compound	case	theory	remark	core-level O 1s binding-energy shift (relative to O bonded to C in gaseous CoCp(CO)2, after adding the adsorbate-free surface's work function) [eV]
pristine Ir(111)	O atom (in CO; bonded to C) of the adsorbed product of the step CoCp(CO)2 → Co(C5H5)(CO)* + CO*, surface coverage 0.98 nm⁻²	RPBE ΔSCF on r²SCAN+rVV10 geometries	not checked against measurements; the product may have lower forms	-3.35